Simulation summary

- H interstitial in low-density amorphous InGaZnO4 (5.24 g/cm³): HSE06 (relaxed in HSE06) (remark: a learned potential made the glass; not checked against measurements; in r2SCAN it would probably ionise first at some sites) σ of the lowest single-hop E_m over sites (H transfer from metal to metal, charge -1) 0.25 eV
- a-In-Y-O (In:Y = 5:1) containing an H_i defect: HSE06 hybrid DFT (remark: a learned potential made the glass; not checked against measurements; in r2SCAN it would probably ionise first at some sites) σ of the lowest single-hop E_m over sites (H transfer from metal to metal, charge -1) 0.34 eV